Crystal  Space group  Method  E_form [eV per atom]
ordered Hf0.5Ti0.5Te2  P2/m, #10  r2SCAN+rVV10  -0.89